Calculated properties

With r²SCAN, we obtain for weberite-type calcium pyroantimonate (at 300 K) a frequency below which phonons contribute 50% of κ$_L$ in 100 nm grains of 98 cm⁻¹ and a frequency below which phonons contribute 90% of κ$_L$ in 100 nm grains of 408 cm⁻¹.

Calculations on CuMn$_2$CrO$_6$ in P1 (at 600 K) with r²SCAN+U yield a frequency below which phonons contribute 50% of κ$_L$ in 100 nm grains of 102 cm⁻¹ and a frequency below which phonons contribute 90% of κ$_L$ in 100 nm grains of 254 cm⁻¹.